Calculated properties

1. an O vacancy with added H near the interface of amorphous Al2O3 on β-Ga2O3(-201), 6.0 Å into the β-Ga2O3 from interface 1: HSE06 hybrid DFT (remark: one site in one model; a metastable level; the passivant doesn't stay bonded at the defect; this method missed its lab check) (+2/+1) defect level above EV of β-Ga2O3 1.39 eV